DFT results

DFT-HSE06 run on Al3Cu4Ir3 (P2/m, monoclinic), (100) surface plane, t_film = 11.3 Å finished: theoretical bandgap = 0.00 eV
HISS run on Ni3Ir (P4/mmm, tetragonal), (110) surface plane, t_film = 7.3 Å finished: theoretical bandgap = 0.00 eV
DFT-r2SCAN run on InAu3Pd (Cmcm, orthorhombic) finished: theoretical bandgap = 0.00 eV
DFT-HSE06 run on InAg, slab model of the (100) surface, thickness: approx. 13 Å, indexing: ordered cell, substitution: Sn for outermost In finished: theoretical bandgap = 0.00 eV
DFT-HSE06 run on PdCo2Ti2 (P4/mbm, tetragonal), (100) surface plane, t_film = 6.7 Å finished: theoretical bandgap = 0.00 eV
DFT-HSE06 run on Ga4PdRh2Y (R-3m, rhombohedral), (11-20) surface plane, t_film = 10.5 Å finished: theoretical bandgap = 0.00 eV
HSEsol run on Ga2Mn2Si (P-3m1, trigonal), (10-10) surface plane, t_film = 10.4 Å finished: theoretical bandgap = 0.00 eV
DFT-HSE06 run on MgSnGe2O6 (R3), sheet, 2 layers finished: theoretical bandgap = 4.29 eV
HSEsol run on Hf5MnRh4 (P4/mmm), (101) surface, 9.4 Å film finished: theoretical bandgap = 0.00 eV
MGGAC run on Cd2Pr, slab model of the (10-10) surface, thickness ≈ 9 Å, In substituted for the outermost Cd finished: theoretical bandgap = 0.00 eV
M06-HF run on ordered Ba2Zn0.5Cd0.5AsSb (Cm, monoclinic) finished: theoretical bandgap = 4.68 eV
HSEsol run on HgNO3I (Pnma, orthorhombic) finished: theoretical bandgap = 3.50 eV